DFT results

Crystal	Space group	System	Method	Remark	Result
amorphous In2O3	-	O atom (bonded to 4 In; 3.04 Å from the defect) at an O vacancy holding one H (charge +1; as H on metal; the missing O was bonded to 3 In; nearest metals In at 2.3 Å, In at 2.7 Å, In at 2.8 Å, In at 2.8 Å and In at 3.6 Å)	r2SCAN	such values missed their lab check; a learned potential made the glass	¹⁷O QCC (C_Q) -1.33 MHz; asymmetry ηQ of the quadrupole coupling tensor 0.42
Ruddlesden-Popper Sr2TiO4 with 2 Pb for Sr in 4 formula units	-	lowest arrangement found, stress-free, space group P-1, the ideal Ruddlesden-Popper cell's axes a ≤ b	PBEsol	not checked against measurements	cell length a 3.876 Å; lattice parameter b 3.900 Å; unit cell parameter c 12.583 Å; formula-unit volume 95.09 Å^3; mean octahedron–anion–octahedron bond angle 175.6 degrees; maximum deviation of the cell angles from 90° 1.4 degrees
clean W(110) surface	-	inhibitor layer of (dimethylamino)trimethylsilane (bound by SiMe3(NMe2) → SiC5H14N* + ½ H2), supercell area of 1.48 nm²	RPBE//r2SCAN+rVV10	r2SCAN+rVV10 missed its lab check on layers' densities and losses; its electronic state is in doubt	ΔE per molecule added, θ = 2 → 2.7 nm⁻² 2.50 eV
AlSb	F-43m	interstitial As	DD-RSH-CAM	a lower state may be missing; spin-orbit coupling matters here, and is left out; a charge may not be stable; this method missed its lab check	(+1/0) level relative to the valence band maximum 0.63 eV; donor ionization energy (+1/0) 1.16 eV; acceptor ionization energy (0/−1) 0.73 eV; (0/−1) level's depth below the conduction band minimum 1.07 eV
bare (100) face of TiN	-	O atom (in CHO2; bonded to C, and to Ti of the surface; one of 2 alike) of reacted HCOOH (split into CHO2 (on Ti) and H (on N)), adsorption density 0.86 nm⁻²	RPBE ΔSCF on r2SCAN+rVV10 geometries	not checked against measurements; other products may be lower	O 1s binding energy shift relative to O bonded to C in gas-phase HCOOH (work function of the adsorbate-free surface added) -4.10 eV
clean Ir(111) surface	-	S atom (in F3S; bonded to 3 F, and to Ir of the surface) of reacted SF6 (split into F3S (on Ir) and 3 × F (on Ir)), adsorption density 0.98 nm⁻²	r2SCAN ΔSCF on r2SCAN+rVV10 geometries	its lab check passed, but had no case like this; other products may be lower	sulfur 2p3/2 electron binding energy below the Fermi level after calibration against a single experimental peak 168.11 eV
Pd5 cluster adsorbed on the bare WC(0001) surface with W termination	-	lowest-energy geometry found, no chemical reaction with the support	PBEsol	the same calculation in r2SCAN+rVV10 missed its lab check; a larger cell may hold a lower, longer shape	energy released per atom when isolated adatoms aggregate into the cluster (positive if exothermic) 0.16 eV; energy required to detach a single atom from the cluster onto the bare surface as an isolated adatom 0.32 eV; formation energy per atom relative to the bulk metal -0.62 eV; per-atom atomization energy of the supported cluster, to free atoms and the bare surface 5.06 eV; E_3 + E_2 − EN (adsorbed clusters, N the total number of atoms) 0.40 eV
NbIr	Pmma	r²SCAN geometry, b < c < a setting	LAK	-	average Fermi velocity 5.34 ×10⁵ m/s
O interstitial in low-density amorphous InGaZnO₄ (5.24 g/cm³)	-	EF at the CBM, referenced to ½O₂	r2SCAN	a learned potential made the glass; not checked against measurements, and a related check on crystals missed	standard deviation of the site-dependent formation energy for the charge state q = 0 0.17 eV; standard deviation of the site-dependent formation energy for the charge state q = -2 0.40 eV
Nb2CS2	R-3m	r2SCAN structure	r2SCAN+SOC + Boltzmann transport with a constant mean free path	not checked against measurements; without dispersion, so weakly bound layers or chains may lie too far apart	Δρ⊥/ρ0 (orbital, averaged over three axes, Bλ = 100 T·nm) 1.5 %; Δρ⊥/ρ0 (orbital, averaged over three axes, Bλ = 1000 T·nm) 53 %; orbital Δρ∥/ρ0 averaged over three axes at Bℓ = 100 T·nm 0.75 %; orbital Δρ∥/ρ0 averaged over three axes at Bℓ = 1000 T·nm 21 %
a-Zr₂Al₂O₇	-	reaction Zr-O + H2O → Zr-OH + H-O of one molecule with one Zr-O bond, one site selected for a low-lying product, d(Zr–O) = 1.97 Å, ∠Zr–O–Zr = 104° and 146° involving this bond, attacked Zr with 6 O neighbors, leaving O with 3 Zr	PBE0-D3(BJ) on r2SCAN+rVV10 geometries	a learned potential made the glass	calculated Γ-point band gap of the cell before the molecule is introduced 6.20 eV
isolated P⁰–Rh⁰ atom pair	-	lowest state found, E(AB) − E(A) − E(B)	scalar-relativistic CCSD(T)	not checked against measurements	E_int at R = 0.2 Å 12000.7 eV; E_int at R = 0.25 Å 7357.3 eV; E_int at R = 0.3 Å 4853.0 eV; E_int at R = 0.35 Å 3383.0 eV; E_int at R = 0.4 Å 2387.5 eV; E_int at R = 0.45 Å 1703.6 eV
gaseous La(tBu)Cl2	-	name: (tert-butyl)dichlorolanthanum	ωB97M-V without VV10//ωB97X-D3(BJ)	not checked against measurements	isotropic static electronic polarizability 19.0 Å^3
gas-phase fragmentation of MoOClBr⁺ to O⁺ and neutral MoClBr	-	-	ωB97M-V//ωB97X-D3(BJ)	not checked against measurements	energy of dissociation at 0 K 11.06 eV
α-Al2O3	R-3c	Ga on Al's site, net spin 1 μB at charge -1 and 0 μB at charge -2	r2SCAN	one charge is never the lowest (negative U); such energies were too low in their lab check	vertical defect-to-conduction-band transition energy, initial charge -2 2.36 eV; vertical PL energy, valence band hole captured by the defect at q = -2 4.79 eV
an O vacancy near the interface of SiO2 on Si0.75Ge0.25(001) strained to Si	-	2.0 Å into the amorphous SiO2 from interface 1, total charge 0, reaction: Si-Si + H2 → Si-H + H-Si	RPBE + transition-state theory with a kT/h prefactor	one path at one site in one model; may include a change elsewhere in the stack; not checked against measurements	decadic logarithm of the ZPVE-corrected rate constant of the reverse reaction in s⁻¹ at 125 °C -12.8; decadic logarithm of the ZPVE-corrected rate constant of the reverse reaction in s⁻¹ at 400 °C -2.1
hydrogen-terminated Si(110) surface	-	reaction Si2H6(g) + H* → SiH3* + SiH4(g) (exchange with a surface group; the molecule's Si atom gives one of its own H atoms to the leaving group, and takes the surface's) at a surface Si atom, surface supercell of 1.25 nm²	rev-vdW-DF2//r2SCAN+rVV10	not checked against measurements	activation barrier from the adsorbed state 1.71 eV; saddle-point energy relative to the separated reactants 1.47 eV; reverse activation barrier measured from the adsorbed final state 1.85 eV; maximum uphill energy along the full pathway through desorption, from any state to any later one 1.71 eV
diamond-cubic germanium	Fd-3m	substitutional yttrium, 1E20 defects/cm3 of charge -1, Y relaxes away from the ideal site, phonon scattering by carriers not included	PBEsol (partly with r2SCAN force constants) + T-matrix and Boltzmann transport	the same calculation in r2SCAN missed its lab check on dopants that give free carriers; from a small supercell, whose images affect the defect strongly; the host's gap nearly or wholly closes in this functional; rough, as an atom is too loosely held to be harmonic; rough, as it relaxed to another structure than r2SCAN's; that move may be an artifact of one k-point; rough, as its distortion may be an artifact of one k-point	mean defect scattering rate of 0.5 THz phonons 0.69 ns⁻¹; mean defect scattering rate of 1 THz phonons 49 ns⁻¹; mean defect scattering rate of 1.5 THz phonons 100 ns⁻¹; mean defect scattering rate of 2 THz phonons 110 ns⁻¹; mean defect scattering rate of 3 THz phonons 110 ns⁻¹; mean defect scattering rate of 4 THz phonons 130 ns⁻¹
Cu dissolved interstitially in amorphous silicon nitride SiN:H with 20% H	-	mean over the most stable site of each cell	r2SCAN	not checked against measurements; the glass is a bond-switching model; the guest binds to a flaw of the glass in some cells	(+1/−1) level relative to the valence band maximum 2.20 eV
4H-SiC	P63mc	interstitial Ag, net spin 1 μB at charge 0 and 0 μB at charge -1, in a metastable form at charge -1	r2SCAN	one charge is never the lowest (negative U); such values missed their lab check	free-to-bound emission linewidth at 0 K (hole capture in charge state -1) 0.37 eV
Al₂O₃ on the As-terminated In₀.₅Ga₀.₅As(001) surface	-	As atom (bonded to 1 Ga at 2.47 Å, 1 As at 2.49 Å and 1 In at 2.65 Å; 2.3 Å from the defect's centre; 1.0 Å into the In0.5Ga0.5As from the interface) at a regular As-As bond with added H (charge +1; 1.4 Å into the In0.5Ga0.5As from the interface) in a stack	HSE06 ΔSCF	atoms' shifts narrowly missed their lab check; one small model of the interface; the alloy is an ordered stand-in	As 3d binding energy shift referenced to the average in the interior of defect-free In₀.₅Ga₀.₅As 0.41 eV
transformation of surface-bound Ta(CH₃O)₃(NH) into surface-bound Ta(CH₃OH)(CH₃O)₂N on the nitrogen-terminated (10-11) face of epsilon-TaN	-	-	rev-vdW-DF2	this method puts whole depositions too far uphill	ΔE_rxn (species adsorbed separately) 0.81 eV
gas-phase dissociative ionization e⁻ + YMeCl2 → YCl2 + CH3⁺ + 2 e⁻	-	-	PBE0-D3(BJ)//ωB97X-D3(BJ)	not checked against measurements	thermochemical onset at 0 K 12.81 eV
Al₂O₃/Al₀.₂₅Ga₀.₇₅N(0001)	-	O atom (bonded to 3 Al at 1.73 to 1.89 Å; 2.7 Å from the defect's centre; 5.2 Å into the amorphous Al2O3 from the interface at the Ga face (0001) of Al0.25Ga0.75N) at an O vacancy (charge +2; 3.2 Å into the amorphous Al2O3 from the interface at the N face (000-1) of Al0.25Ga0.75N) in a stack	HSE06	one small model of the interface; the glass has partly ordered; includes a wider rearrangement of the stack; atoms move off their sites	IAO partial charge on O in the ground state -0.89 e